First-principles data

r2SCAN gives a (111) film of Hf2Co6B (about 9 Å thick (on the ordered crystal's own axes), with Ir for the outermost Co) a magnetization M of 0.31 μB per atom.
MS1 gives the (110) surface of GaMnMg$_{2}$N$_{4}$ [Pmn2$_{1}$, #31] (film thickness 8.5 Å) a magnetization M of 0.25 μB per atom.
r²SCAN+rVV10 predicts that the (110) surface of Fe$_{4}$MoHf$_{5}$ [P4/mmm, #123] (film thickness 8.8 Å) has a magnetization M of 0.48 μB per atom.
PBEsol predicts that the (010) surface of Cu$_{4}$Pt$_{2}$Co [Immm, #71] (film thickness 7.2 Å) has a magnetization M of 0.32 μB per atom.
r2SCAN gives a (101)-oriented film of Ni$_{4}$Co$_{2}$Zr (~11 Å thick, indexed on the ordered crystal's axes, outermost Ni replaced by Pd) a magnetization M of 0.67 μB per atom.
PBEsol predicts that the (100) surface of Fe4Pt2Pd3 [C2/m] (16.0 Å film) has a magnetization M of 1.54 μB per atom.
r2SCAN predicts that Rh$_{4}$FeZrMg$_{2}$ [P4/mmm, #123] has a magnetization M of 0.54 μB per atom.
HSE12s predicts that the (101) surface of Hf5Fe4Pd [P4/mmm] (9.1 Å film) has a magnetization M of 0.60 μB per atom.